First-principles data

Pb31PtSe32 (space group P4/mmm, No. 123) | HSEsol | density 8.43 g/cm³ | energy above competing phases 34 meV/atom
Mg6GeTe8 (space group Imm2, No. 44) | r2SCAN+rVV10 | density 4.09 g/cm³ | energy above competing phases 95 meV/atom | cohesive energy 3.08 eV/atom
Ni2PdIrO8 (space group Cmm2, No. 35) | DFT (r2SCAN) | net moment 0.2 μB per atom
SrSnAs2 (space group P2_1/c, No. 14) | DFT (r2SCAN) | net moment 0.0 μB per atom
Sc3Ni7B2 (space group Cmmm, No. 65), (131) facet, spin polarization neglected | DFT (r2SCAN) | work function 4.1 eV
La3OsSbSiO2Br (space group P4/nmm, No. 129) | r2SCAN+rVV10 | net moment 0.0 μB per atom
Ti37S40 (space group P-6m2) | DFT (r2SCAN) | density 4.26 g/cm³ | energy above competing phases 33 meV/atom | cohesive energy 5.41 eV/atom | states at Fermi level 0.23 per eV per atom
Zn24Se6S17 (space group Pm) | r2SCANh | volume 20 Å³ per atom
Ca2Y2Te5 (space group P-3m1, No. 164) | DD-RSH-CAM with spin-orbit coupling | computed excess of the least direct gap over the band gap by DD-RSH-CAM 0.76 eV
Pt2TlIn (space group Pmmn) | DFT (r2SCAN) | volume 21 Å³ per atom
GaMoO3 (space group C2/m) | r2SCAN+U | largest atomic moment 1.72 μB | magnetisation 0.00 T | lead of parallel spins over the best other order -65 meV per magnetic atom
NaAu(SO4)2 (space group P21/c) | DFT (r2SCAN) | computed band gap 2.3 eV
PtSbI (space group P2_1/m, No. 11) | r2SCAN+rVV10 | shear modulus 17 GPa | Young's modulus 41 GPa
KRh2As2 (space group I4/mmm, No. 139), (001) facet, slab: large | PET-MAD, on a structure that it relaxed and DFT didn't | adsorption energy of CO by a learned potential, which relaxed the structure -0.34 eV
AgSbO3 (space group Pnn2, No. 34) | DFT (r2SCAN) | net moment 0.0 μB per atom
Sr5O2(AsO3)(AsO4) (space group P2_1, No. 4) | hybrid DFT (HSE06) | computed band gap 4.2 eV
Ga2O3 (space group C2/m) | r2SCAN+rVV10 | net moment 0.0 μB per atom
Rb3MnRh2Hf4O14 (space group P-1) | DFT (r2SCAN) | density 6.05 g/cm³ | energy above competing phases 69 meV/atom | cohesive energy 5.99 eV/atom
B20 PdAl | DFT (r2SCAN) | shear modulus 74 GPa | Young's modulus 192 GPa
LiPdIn2 (space group Fm-3m, No. 225) | r2SCAN+rVV10 | net moment 0.0 μB per atom
Y7In3N2 (space group Cmmm, No. 65) | DFT (r2SCAN) | density 5.93 g/cm³ | energy above competing phases 39 meV/atom | cohesive energy 4.85 eV/atom | states at Fermi level 0.39 per eV per atom
NbCoAl (space group Pnma, No. 62) | DFT (r2SCAN) | energy of formation -0.4 eV per atom
K4ZnSe3 (space group P2_1/m, No. 11) | r2SCAN+rVV10 | bulk modulus 19 GPa
LiIrSn2 (space group P-3m1, No. 164) | r2SCAN+rVV10 | density 8.73 g/cm³ | cohesive energy 4.29 eV/atom | states at Fermi level 0.517 per eV per atom